Within PBE+D3(BJ), a sheet of TiSnS4 (P2/m) (N = 2 layers) (remark: doubtful) is found to have a vacuum work function of 6.3 eV.
Within rev-vdW-DF2, a sheet of GeSb2SeTe3 (R3m) (2 layers) (remark: doubtful) is found to have a vacuum work function of 5.2 eV.
A (110) film of ScAg (thickness t ≈ 10 Å) was studied in RPBE, where its vacuum work function equals 3.5 eV.
A sheet of WMoTe4 (Pmn21) (2 layers) was studied in DFT (LDA), where its vacuum work function equals 4.7 eV.